First-principles data

amorphous 1:1:2 indium-gallium-zinc oxide, O atom (of a hydroxyl; neighbours Zn at 1.91 Å (which has 4 O), Zn at 2.05 Å (5 O); H at 0.966 Å; 0.97 Å from the defect) at interstitial H (charge -1; as a hydroxyl; nearest metals Zn at 2.5 Å, Zn at 2.6 Å, Ga at 2.9 Å, In at 3.4 Å and Ga at 3.5 Å) by HSE06 on r2SCAN geometries (remark: such values missed their lab check; a learned potential made the glass; metals trap two of the electrons, and in HSE06 such forms are almost never as stable as charge +1; the sign means little, as η is near 1) -> C_Q (e²qQ/h) of ¹⁷O 7.26 MHz, EFG asymmetry parameter η 0.94
non-crystalline InGaZnO₄ formed by cooling at 270 kelvin per picosecond, O atom (bonded to 1 In, 1 Ga and 2 Zn; 3.48 Å from the defect) at interstitial H (charge +1; as a hydroxyl; nearest metals Ga at 2.5 Å, In at 2.7 Å, Zn at 3.0 Å, In at 3.2 Å and Ga at 3.6 Å) by HSE06 on r2SCAN geometries (remark: such values missed their lab check; a learned potential made the glass; the sign means little, as η is near 1) -> C_Q (e²qQ/h) of ¹⁷O -3.48 MHz
amorphous In2O3, O atom (neighbours In at 2.07 Å (which has 5 O), In at 2.10 Å (5 O), In at 2.15 Å (7 O), In at 2.31 Å (5 O); 2.66 Å from the defect) at interstitial H (charge -1; as H on metal; nearest metals In at 1.9 Å, In at 2.0 Å, In at 2.8 Å, In at 2.8 Å and In at 3.1 Å) by r2SCAN (remark: such values missed their lab check; a learned potential made the glass; usually not the lowest form at this charge; includes a lasting rearrangement of the glass) -> C_Q (e²qQ/h) of ¹⁷O -2.39 MHz, EFG asymmetry parameter η 0.86
amorphous 2:1:2 indium-gallium-zinc oxide, O atom (bonded to 1 In, 1 Ga and 1 Zn; 3.26 Å from the defect) at an O vacancy (charge 0; the missing O was bonded to 1 In, 1 Ga and 2 Zn; nearest metals Zn at 1.5 Å, Ga at 1.7 Å, In at 1.9 Å, Zn at 2.6 Å and Zn at 3.6 Å) by LAK on r2SCAN geometries (remark: such values missed their lab check; a learned potential made the glass) -> C_Q (e²qQ/h) of ¹⁷O 3.06 MHz
amorphous 1:3:2 indium-gallium-zinc oxide, O atom (bonded to 2 Ga and 1 Zn at 1.87 to 1.98 Å), no defects, quench #3 by LAK on r2SCAN geometries (remark: such values missed their lab check; a learned potential made the glass) -> C_Q (e²qQ/h) of ¹⁷O 5.92 MHz
amorphous 1:3:6 indium-gallium-zinc oxide, O atom (bonded to 1 In, 1 Ga and 2 Zn; 3.90 Å from the defect) at an O vacancy (charge 0; the missing O was bonded to 1 In, 2 Ga and 1 Zn; nearest metals Ga at 1.6 Å, Ga at 1.7 Å, Zn at 1.8 Å, In at 2.8 Å and Ga at 3.2 Å) by LAK on r2SCAN geometries (remark: such values missed their lab check; a learned potential made the glass) -> C_Q (e²qQ/h) of ¹⁷O 3.42 MHz
amorphous In-Ga-Zn oxide (In:Ga:Zn = 1:4:1), O atom (bonded to 1 In, 2 Ga and 1 Zn; 2.63 Å from the defect) at an O vacancy (charge 0; the missing O was bonded to 1 In and 2 Ga; nearest metals Ga at 1.6 Å, Ga at 1.7 Å, In at 2.0 Å, Ga at 3.0 Å and Ga at 3.3 Å) by LAK on r2SCAN geometries (remark: such values missed their lab check; a learned potential made the glass) -> C_Q (e²qQ/h) of ¹⁷O -2.58 MHz
amorphous 2:1:1 indium-gallium-zinc oxide, O atom (bonded to 3 In at 2.05 to 2.18 Å), no defects, quench #2 by r2SCAN (remark: such values missed their lab check; a learned potential made the glass) -> C_Q (e²qQ/h) of ¹⁷O 3.45 MHz, EFG asymmetry parameter η 0.55
amorphous 5:1:3 indium-gallium-zinc oxide, O atom (bonded to 1 In, 1 Ga and 2 Zn; 3.08 Å from the defect) at interstitial H (charge -1; as H on metal; nearest metals Zn at 1.7 Å, Ga at 1.7 Å, Zn at 2.8 Å, Zn at 2.9 Å and Ga at 3.1 Å) by HSE06 on r2SCAN geometries (remark: such values missed their lab check; a learned potential made the glass; usually not the lowest form at this charge; includes a lasting rearrangement of the glass) -> C_Q (e²qQ/h) of ¹⁷O 2.32 MHz
amorphous 4:1:1 indium-gallium-zinc oxide, O atom (bonded to 3 In at 2.01 to 2.14 Å), no defects, quench #3 by r2SCAN (remark: such values missed their lab check; a learned potential made the glass) -> C_Q (e²qQ/h) of ¹⁷O 5.43 MHz, EFG asymmetry parameter η 0.65
amorphous Ga-Zn oxide (Ga:Zn = 1:2), O atom (bonded to 2 Ga and 1 Zn; to 3 Ga without the defect; 2.84 Å from the defect) at an O vacancy holding one H (charge -1; as H on metal; the missing O was bonded to 2 Ga and 2 Zn; nearest metals Ga at 1.8 Å, Zn at 2.6 Å, Zn at 2.8 Å, Zn at 3.3 Å and Zn at 3.4 Å) by HSE06 on r2SCAN geometries (remark: such values missed their lab check; a learned potential made the glass; metals trap two of the electrons, and in HSE06 such forms are almost never as stable as charge +1; includes a lasting rearrangement of the glass) -> C_Q (e²qQ/h) of ¹⁷O 5.23 MHz
amorphous In-Ga-Zn oxide (In:Ga:Zn = 4:2:3), O atom (bonded to 2 In and 1 Ga at 1.87 to 2.22 Å), defect-free, quenched sample 1 by LAK on r2SCAN geometries (remark: such values missed their lab check; a learned potential made the glass) -> C_Q (e²qQ/h) of ¹⁷O 2.05 MHz